Calculated properties

With r²SCAN, we obtain for Mg8Zn2In [C2/m] an average Bader volume of Mg of 10.9 Å3, an average Bader volume of Zn of 48.9 Å3 and an average Bader volume of In of 53.0 Å3.
With r²SCAN, we obtain for TaPd6Cu3 [P21/m] an average Bader volume of Ta of 12.7 Å3, an average Bader volume of Pd of 15.9 Å3 and an average Bader volume of Cu of 11.4 Å3.